DFT results

Ni₉Fe₂Cr [#123]
functional: r²SCAN
optical reflectivity R at 450 nm: 65 %
optical reflectivity R at 550 nm: 67 %
optical reflectivity R at 633 nm: 69 %
optical reflectivity R at 650 nm: 69 %

Ir₇La₂ [#166]
functional: r²SCAN
optical reflectivity R at 450 nm: 59 %
optical reflectivity R at 550 nm: 65 %
optical reflectivity R at 633 nm: 65 %
optical reflectivity R at 650 nm: 65 %

AgIrY₃ [#69]
functional: r²SCAN
optical reflectivity R at 450 nm: 43 %
optical reflectivity R at 550 nm: 51 %
optical reflectivity R at 633 nm: 55 %
optical reflectivity R at 650 nm: 56 %

GaAg₂Mg₆ [#71]
functional: r²SCAN
optical reflectivity R at 450 nm: 83 %
optical reflectivity R at 550 nm: 84 %
optical reflectivity R at 633 nm: 83 %
optical reflectivity R at 650 nm: 83 %

Cu₂BaSb₃ [#139]
functional: r²SCAN+rVV10
optical reflectivity R at 450 nm: 45 %
optical reflectivity R at 550 nm: 53 %
optical reflectivity R at 633 nm: 53 %
optical reflectivity R at 650 nm: 55 %

Ga₂Pd₄ZrHf [#187]
functional: r²SCAN
optical reflectivity R at 450 nm: 50 %
optical reflectivity R at 550 nm: 39 %
optical reflectivity R at 633 nm: 30 %
optical reflectivity R at 650 nm: 28 %

Mg2Ni3Rh [P63/mmc]
functional: r²SCAN
optical reflectivity R at 450 nm: 60 %
optical reflectivity R at 550 nm: 61 %
optical reflectivity R at 633 nm: 61 %
optical reflectivity R at 650 nm: 61 %

Ti₄PdS₈ [#12]
functional: r²SCAN
optical reflectivity R at 450 nm: 34 %
optical reflectivity R at 550 nm: 35 %
optical reflectivity R at 633 nm: 41 %
optical reflectivity R at 650 nm: 41 %

GaMg₂As [#8]
functional: r²SCAN
optical reflectivity R at 450 nm: 42 %
optical reflectivity R at 550 nm: 41 %
optical reflectivity R at 633 nm: 45 %
optical reflectivity R at 650 nm: 45 %

Pt₅Ni₄ [#139]
functional: r²SCAN
optical reflectivity R at 450 nm: 66 %
optical reflectivity R at 550 nm: 72 %
optical reflectivity R at 633 nm: 73 %
optical reflectivity R at 650 nm: 73 %

RhY₆Se₃S₂ [#12]
functional: r²SCAN
optical reflectivity R at 450 nm: 26 %
optical reflectivity R at 550 nm: 28 %
optical reflectivity R at 633 nm: 38 %
optical reflectivity R at 650 nm: 39 %

Rh₃LaSi₇ [#167]
functional: r²SCAN
optical reflectivity R at 450 nm: 52 %
optical reflectivity R at 550 nm: 49 %
optical reflectivity R at 633 nm: 48 %
optical reflectivity R at 650 nm: 48 %

Ga₄Pt₃MgLa₂ [#115]
functional: r²SCAN
optical reflectivity R at 450 nm: 50 %
optical reflectivity R at 550 nm: 50 %
optical reflectivity R at 633 nm: 56 %
optical reflectivity R at 650 nm: 58 %

SrLaI4 [C2/c]
functional: r²SCAN+rVV10
optical reflectivity R at 450 nm: 12 %
optical reflectivity R at 550 nm: 12 %
optical reflectivity R at 633 nm: 15 %
optical reflectivity R at 650 nm: 17 %

Ti3RhIr2Ga3 [P-62m]
functional: r²SCAN
optical reflectivity R at 450 nm: 54 %
optical reflectivity R at 550 nm: 57 %
optical reflectivity R at 633 nm: 58 %
optical reflectivity R at 650 nm: 58 %

Pd₃MgY₂ [#164]
functional: r²SCAN
optical reflectivity R at 450 nm: 34 %
optical reflectivity R at 550 nm: 52 %
optical reflectivity R at 633 nm: 74 %
optical reflectivity R at 650 nm: 76 %